DFT results

monoclinic strontium vanadium oxide SrV6O11 [P2_1/m] was studied in r²SCAN+U, where its magnetization M equals 0.33 μB per atom.
Within r2SCAN meta-GGA, Ba2Sr13 [P-1] is found to have a magnetization M of 0.00 μB per atom.
La7P5S [Cmcm] was studied in r²SCAN+rVV10, where its magnetization M equals 0.00 μB per atom.
Within r2SCAN meta-GGA, Sr6Sn2N [Fm-3m] is found to have a magnetization M of 0.00 μB per atom.
orthorhombic Sr6AsP2 [Pnnm] was studied in r²SCAN+rVV10, where its magnetization M equals 0.00 μB per atom.
Within r²SCAN+rVV10, hexagonal barium calcium antimonide Ba3Ca2Sb3 [P6_3/mcm] is found to have a magnetization M of 0.00 μB per atom.
Y4ZnGe3 [Pmm2] was studied in r2SCAN meta-GGA, where its magnetization M equals 0.00 μB per atom.
monoclinic rubidium cadmium neptunium sulfide Rb2CdNp3S8 [Cm] was studied in r²SCAN+rVV10, where its magnetization M equals 0.64 μB per atom.